Formula; Space group; System; Theory; Remark; Result
gas-phase ligand exchange Ti(CH3)CpCl2 + Al(CH3)3 → Ti(CH3)2CpCl + Al(CH3)2Cl; -; -; ωB97X-D3(BJ); -; "transition-state entropy at 298 K and 1 bar (relative to the separated reactants, singlet path, step 2 of 2) -196.3 J/(mol K); zero-point contribution to the transition-state enthalpy (relative to the separated reactants, singlet path, step 2 of 2) 5.7 kJ/mol"
SiH(SiH3)2-H + H2O2 reaction (aqueous Si-H oxidation, cluster model of Si); -; 6 extra explicit H2O, [etchant] = 1 M, one-step oxidation, not the lowest path found; LC-ωPBE-D3(BJ)/SMD//B3LYP-D4; this method missed its lab check; Gibbs energy barrier at 25 °C (largest rise from the reactants or any minimum reached first) 167.4 kJ/mol
the transition state of the gas-phase ligand exchange Ir(acac)(cod) + BCl3 → Ir(cod)Cl + BCl2OC(CH3)(CHC(CH3)(O)); -; "singlet path, step 1 of 2; acac: acetylacetonate, cod: 1,5-cyclooctadiene"; ωB97X-D3(BJ); -; "B-O distance (bond that the reaction forms) 2.19 Å; B-O Mayer bond order (bond that the reaction forms) 0.21"
Zn-doped GaAlAs2 (P-4m2, 3.12% of Al sites substituted, 3.4×10²⁰ cm⁻³); -; ordered alloy phase, periodic dopants in the neutral charge state, undoped r2SCAN lattice vectors, spin-orbit effects omitted; TASK on r²SCAN geometries; not checked against measurements; dopant scattering potential for holes (rms matrix element times cell volume, between states 0.48 Å⁻¹ apart and 0.17 eV from the band edge) 53 eV Å³
gaseous W(CO)5; -; name: pentacarbonyltungsten; G0W0@ωB97X-D3(BJ)//ωB97X-D3(BJ); not checked against measurements; "binding energy of occupied level 1 (counted from the highest, with levels of like energy grouped) 8.1 eV; binding energy of occupied level 2 (counted from the highest, with levels of like energy grouped) 8.3 eV; binding energy of occupied level 3 (counted from the highest, with levels of like energy grouped) 14.0 eV; binding energy of occupied level 4 (counted from the highest, with levels of like energy grouped) 14.7 eV; binding energy of occupied level 5 (counted from the highest, with levels of like energy grouped) 15.0 eV; binding energy of occupied level 6 (counted from the highest, with levels of like energy grouped) 15.8 eV"
NbB2 (niobium boride); P6/mmm; vanadium-on-niobium substitution; optB86b-vdW on r²SCAN geometries; -; magnetic moment of V 0 μB
pristine monoclinic ZrO2(-111); -; "Si atom (bonded to 3 H and N; one of 2 alike) of intact adsorbed trisilylamine, adsorbate coverage of 0.75 per nm²"; PBEsol ΔSCF on r²SCAN+rVV10 geometries; "its lab check passed, but had no case like this; at best metastable, as a reacted form is lower"; core-level Si 2p3/2 binding energy (from the vacuum level of the adsorbate-free surface, calibrated to one measured line) 105.85 eV
N vacancy with added H near the interface of Si3N4 on the polar faces of GaN; -; 1.4 Å into amorphous Si3N4 from interface 2 (N face, (000-1), of GaN); HSE06; "one site in one model; not checked against measurements"; "binding energy (positive if bound) relative to a free H atom (charge 0 before and after) 3.63 eV; binding energy (positive if bound) relative to a free H atom (Fermi level at the CBM of GaN) 2.63 eV"